Simulation summary

When an O atom (bonded to 2 Ga and 1 Zn; 3.69 Å from the defect) at an O vacancy holding two H (charge +2; as one H on metal and a hydroxyl; the missing O was bonded to 1 In, 1 Ga and 1 Zn; nearest metals Ga at 2.0 Å, In at 2.2 Å, Zn at 2.2 Å, Ga at 3.2 Å and Ga at 3.8 Å) in non-crystalline In–Ga–Zn oxide with [In]:[Ga]:[Zn] = 1:4:1 is calculated with LAK on r2SCAN geometries (remark: such values missed their lab check; a learned potential made the glass), the electric quadrupole coupling constant C_Q of the O-17 nucleus is 4.17 MHz.
We ran r2SCAN on HSE06 geometries on a substitutional Fe impurity at the Ga site adjacent to a substitutional Cd impurity at the Ga site in wurtzite GaN [P6₃mc] (charge -1, spin 5/2, about Cs symmetry, nucleus: N with 1 Fe at 1.90 Å, 2 Ga at 1.90 Å and 1 Cd at 2.19 Å, 1.9 Å from the atom with the most spin) and found that its ¹⁴N nuclear quadrupole coupling constant is 0.66 MHz and its site spin magnetisation (Voronoi-cell integration) is 0.245 electrons.
We ran r2SCAN+rVV10//rev-vdW-DF2 on the conversion of 5 gaseous Ti(CH₃CH(CH₃)O)4 and 6 gaseous Si₂Cl₆ into solid Ti₅Si₃, 9 gaseous SiCl₄, 20 gaseous CH₃C(CH₃)O and 10 gaseous H₂ (remark: this method missed its lab check, putting depositions too far uphill) and found that its electronic contribution to the reaction energy is 31.66 eV, its Gibbs reaction energy at 200 °C, all gases at 1 bar each is 7.77 eV, its Gibbs reaction energy at 300 °C, all gases at 1 bar each is 3.57 eV and its Gibbs reaction energy at 400 °C, all gases at 1 bar each is -0.61 eV.
We ran r2SCAN+rVV10 on the reaction C2H5* + H* → C2H6(g) (recombinative desorption) at two bonded surface atoms (In-C2H5 and P-H) on otherwise clean 2×2-reconstructed InP(111)A (surface cell area 1.80 nm²) and found that its QTAIM (Bader) charge of the reacting In atom at the transition state is 0.98 e, its QTAIM (Bader) charge of the reacting P atom at the transition state is -0.70 e, its QTAIM (Bader) charge of the reacting H atom at the transition state is 0.05 e and its QTAIM (Bader) charge of the reacting C atom at the transition state is -0.32 e.
When an O atom (bonded to 3 In; 2.81 Å from the defect) at an O vacancy holding two H (charge 0; as two H on metals; the missing O was bonded to 3 In; nearest metals In at 2.2 Å, In at 2.3 Å, In at 2.4 Å, In at 3.2 Å and In at 3.2 Å) in amorphous In2O3 is calculated with r²SCAN (remark: such values missed their lab check; a learned potential made the glass), the electric quadrupole coupling constant C_Q of the O-17 nucleus is 6.29 MHz and the electric-field-gradient (EFG) asymmetry η is 0.33.
We ran HSE06 on polar orthorhombic (Pca21) ZrO2 with Sr on 3.12% of the cation sites and Nb on 6.25% of the cation sites (stress-free, one quasi-random Zr29Nb2SrO64 cell) (remark: not checked against measurements) and found that its average high-frequency dielectric constant ε∞ is 4.72.
We ran r2SCAN on HSE06 geometries on Ag on Si's site in 4H-SiC [P63mc] (4H polytype, charge 0, spin 3/2, on the hexagonal site of Si, about C3v symmetry, nucleus: Si with 4 C at 1.85 to 1.89 Å, 3.13 Å from the atom with the most spin, mean of 3 alike) and found that its site spin magnetisation (Voronoi-cell integration) is 0.010 electrons.
When a bilayer of GaSe-type GaInTe2 (Te-Ga-In-Te from the bottom) on GaSe-type GaInTe2 (Te-In-Ga-Te from the bottom) in AbbA BccB stacking (sites lettered from the bottom, anions in capitals) is calculated with r2SCAN+rVV10 (remark: not checked against measurements), the interlayer spacing d (between the facing atomic planes) is 3.479 Å, the electrostatic potential difference (vacuum above minus vacuum below) is -48.3 mV, the frequency of the shearing vibration between rigid layers is 12.1 cm⁻¹, the ω_LBM (rigid layers) is 19.7 cm⁻¹, the mean on-site electrostatic potential of the top layer with respect to that of the bottom layer is -49.5 mV and the interlayer electron transfer (bottom to top) is 1.53 ×10¹² cm⁻².
We ran PBEsol on a single adatom of Co on the Ir(111) substrate capped with one pseudomorphic Pt layer (remark: the same calculation in r2SCAN+rVV10 missed its lab check on metal adatoms; the added element's arrangement is assumed) and found that its adsorption energy referenced to the isolated gas-phase atom (negative if bound) is -3.978 eV.
We ran PBEsol on rescaled r2SCAN geometries on a neutral B monovacancy in NbB₂ [P6/mmm] (referenced to elemental B) (remark: not checked against measurements; the real crystal is probably full of vacancies, unlike this ideal one) and found that its E_form is 0.37 eV.
We ran r2SCAN + one-dimensional multiphonon theory with HSE06 coupling on interstitial C in monoclinic ZrO2 [P21/c] (net spin 1 μB at charge -3 and 0 μB at charge -4, in a metastable form at charge -4) (remark: one charge is never the lowest (negative U); the same atoms are lower as another defect; the repulsion is overstated; such values missed their lab check badly, and real capture can be far faster) and found that its direct multiphonon electron capture cross-section at 300 K, charge state -3 is 1.3e-20 cm².
When a Hf atom (bonded to 4 N, and to F of the surface) of intact adsorbed Hf(NEtMe)4 on fluorinated monoclinic HfO2(-111), with 18.3 F per nm² (coverage 0.76 per nm²) is calculated with HSE06 ΔSCF on r2SCAN+rVV10 geometries (remark: not checked against measurements; the surface is metastable, as it has a lower form; a bond of the surface opens; less sure for a transition metal in a compound), the Hf 4f7/2 core-level shift (CLS) referenced to Hf coordinated by 4 N in the free Hf(NEtMe)4 molecule is 1.52 eV.